{"compound": "α-alumina", "space_group": "R-3c, rhombohedral", "system": "r2SCAN-optimized structure", "method": "r²SCAN with independent particles and r²SCAN's gap, at 589 nm", "optical index n": 1.76, "birefringence": 0.0113, "measured": "refractive index 1.76 (sapphire, birefringent), size of the birefringence 0.008 (corundum, single crystal, visible)"}
{"compound": "monoclinic bismuth iron molybdate (Bi3FeMo2O12)", "space_group": "C2/c, monoclinic", "method": "BLYP", "remark": "of the electrons alone, at long wavelengths", "optical index n": 2.42, "birefringence": 0.195}
{"compound": "cubic scandium oxide", "space_group": "Ia-3, cubic", "method": "revPBE+D3", "remark": "of the electrons alone, at long wavelengths", "optical index n": 2.14, "birefringence": 0.000, "measured": "refractive index 1.91"}
{"compound": "trirutile-type nickel tantalate", "system": "at the r2SCAN+rVV10 geometry", "method": "DFT-HSE06", "remark": "on the structure from r²SCAN+rVV10, of the electrons alone, at long wavelengths", "optical index n": 2.19, "birefringence": 0.103}
{"compound": "chalcopyrite ZnGeP2", "space_group": "I-42d", "method": "PBE0", "remark": "of the electrons alone, at long wavelengths", "optical index n": 3.07, "birefringence": 0.0316, "measured": "refractive index 3.09 (chalcopyrite), size of the birefringence 0.04 (at 10600 nm)"}
{"compound": "tetragonal zinc tantalate (ZnTa2O6)", "space_group": "P4_2/mnm, tetragonal", "method": "r²SCAN0", "remark": "of the electrons alone, at long wavelengths", "optical index n": 2.11, "birefringence": 0.0755}
{"compound": "monazite lanthanum phosphate", "method": "DFT-r2SCAN", "remark": "of the electrons alone, at long wavelengths", "optical index n": 1.83, "birefringence": 0.0591, "measured": "refractive index 1.785 (monazite, at 589 nm, least principal value)"}
{"compound": "tetragonal BaNd2ZnO5", "space_group": "I4/mcm, tetragonal", "method": "r²SCANh", "remark": "of the electrons alone, at long wavelengths", "optical index n": 2.05, "birefringence": 0.0198}